Simulation summary

YNi₃Ga₂ [P6/mmm, hexagonal], r2SCAN structure; LAK + Boltzmann transport with a constant mean free path (remark: the same calculation in r2SCAN missed its lab check; the mean Hall coefficient's sign depends on the scattering that is assumed; so anisotropic that a polycrystal's value can lie far from the mean); ordinary weak-field Hall coefficient at 295 K (negative if electron-like) (field along a) -2.50 ×10⁻¹⁰ m³/C; ordinary weak-field Hall coefficient at 295 K (negative if electron-like) (field along c) -6.05 ×10⁻¹⁰ m³/C; ordinary weak-field Hall coefficient at 295 K (negative if electron-like) (averaged over directions) -3.68 ×10⁻¹⁰ m³/C
H scission step SiHOC(CH₃)(CHC(CH₃)(O))* → SiOC(CH₃)(CHC(CH₃)(O))* + H* on the (0001) facet of Ru; rev-vdW-DF2 (remark: this method missed its lab check); activation barrier from the adsorbed reactant 0.19 eV
Al-terminated θ-CuAl2(110) roughened by 0.5 monolayer of its own atoms on random lattice sites, mean of 2 samples, cut with its top layer 1.35 Å above the next (Al) layer, termination variant 1, 163 Å² surface cell; LAK + Boltzmann transport (remark: the same calculation in r2SCAN missed its lab check on pure metals); diffuseness 1 - p of electron scattering (share of drift momentum lost, 0 if specular) 0.903; added resistivity times thickness per surface of a thick film (averaged over current directions) 12.13 μΩ cm nm; added resistivity times thickness per surface of a thick film (current along [001]) 11.39 μΩ cm nm; added resistivity times thickness per surface of a thick film (current along [1-10]) 12.87 μΩ cm nm
gas-phase dissociative ionization e⁻ + MgEt(NH2) → Mg(NH2) + C2H5⁺ + 2 e⁻; B2GP-PLYP-D3(BJ)//ωB97X-D3(BJ) (remark: not checked against measurements); thermochemical threshold energy at 0 K 10.44 eV